Relaxed structures from a DFT study of the aqueous oxidation of the Si-Si bond of SiHF2-SiH3 (a cluster model of silicon) by H2O2 with NH3; 3 further explicit waters, its parts already together, multistep oxidation

They can include metastable forms and fragments. Learned potentials proposed many of the starting structures.

The reactants' complex (2 F, 15 H, 1 N, 5 O and 2 Si atoms, singlet), relaxed in B3LYP-D4 in a continuum of water:
25
pbc="F F F"
F -1.257 -0.942 3.275
Si -1.198 -0.194 1.814
F 0.357 -0.459 1.423
Si -2.713 -1.351 0.451
O -1.069 2.459 -0.416
O -1.17 1.025 -0.425
N 0.88 -2.45 -1.234
O 2.819 1.414 -0.307
O 1.067 2.932 1.116
O 0.901 0.163 -1.807
H -1.399 1.219 2.17
H -3.141 -2.609 1.118
H -3.905 -0.494 0.233
H -2.09 -1.685 -0.853
H -0.302 2.635 0.205
H -0.408 0.727 -1.016
H 0.907 -2.528 -0.215
H 1.659 -3.006 -1.597
H 0.019 -2.909 -1.541
H 3.293 0.731 0.192
H 2.182 0.92 -0.882
H 1.757 2.363 0.685
H 0.988 2.599 2.023
H 0.913 0.291 -2.767
H 0.909 -0.851 -1.646

The products' complex (2 F, 15 H, 1 N, 5 O and 2 Si atoms, singlet), relaxed in B3LYP-D4 in a continuum of water:
25
pbc="F F F"
F -3.312 -1.29 0.427
Si -2.087 -0.044 0.393
F -0.891 1.183 0.388
Si -2.092 -1.8 -2.097
O 2.134 2.592 -0.782
O -1.542 -0.597 -1.105
N 1.302 -0.102 -1.099
O 2.169 2.009 1.897
O -1.347 -0.711 1.757
O 1.37 -0.627 1.719
H -3.154 0.977 0.474
H -1.205 -1.786 -3.287
H -3.486 -1.552 -2.535
H -1.999 -3.134 -1.455
H 1.442 3.253 -0.937
H 1.58 0.904 -1.134
H 1.496 -0.454 -0.141
H 0.282 -0.194 -1.263
H 1.825 -0.643 -1.794
H 3.041 2.059 2.316
H 2.165 2.477 0.201
H 1.929 1.051 1.912
H -1.77 -1.522 2.077
H 1.763 -1.337 2.247
H 0.388 -0.711 1.824

An intermediate (2 F, 15 H, 1 N, 5 O and 2 Si atoms, singlet), relaxed in B3LYP-D4 in a continuum of water:
25
pbc="F F F"
F -1.655 -3.366 0.132
Si -0.288 -2.311 0.313
F -1.184 -1.348 1.354
Si -0.427 -1.908 -2.015
O 1.742 -1.032 1.627
O 1.1 -1.175 0.321
N 1.54 1.282 -0.888
O -1.558 1.355 1.207
O -1.115 2.082 -1.406
O 1.033 1.552 2.153
H 0.464 -3.346 1.063
H -0.291 -3.191 -2.762
H -1.779 -1.366 -2.339
H 0.569 -0.963 -2.593
H 0.082 1.594 1.898
H 0.597 1.624 -1.189
H 2.18 1.257 -1.688
H 1.912 1.909 -0.167
H 1.426 0.322 -0.478
H -1.405 1.823 -0.499
H -1.574 0.378 1.275
H 1.481 -0.106 1.881
H -1.582 1.48 -2.004
H 1.055 1.784 3.093
H -2.323 1.669 1.712

An intermediate (2 F, 15 H, 1 N, 5 O and 2 Si atoms, singlet), relaxed in B3LYP-D4 in a continuum of water:
25
pbc="F F F"
F -0.315 -1.215 2.296
Si -1.212 -1.929 1.129
F -2.136 -2.873 2.147
Si -2.928 -0.639 0.184
O 0.121 -0.685 -0.133
O -0.186 -0.994 -1.502
N -0.304 1.412 -2.549
O 2.641 -1.104 0.171
O 2.992 1.244 1.476
O 0.438 1.99 0.755
H -0.491 -3.006 0.432
H -4.004 -0.473 1.199
H -2.473 0.702 -0.25
H -3.51 -1.359 -0.98
H 1.116 -0.91 -0.032
H -0.233 -0.042 -1.93
H 0.569 1.929 -2.417
H -1.043 1.961 -2.104
H -0.498 1.406 -3.553
H 2.826 -1.844 0.77
H 2.882 -0.282 0.676
H 3.626 1.852 1.065
H 2.1 1.61 1.257
H 0.181 1.119 0.387
H -0.159 2.129 1.506
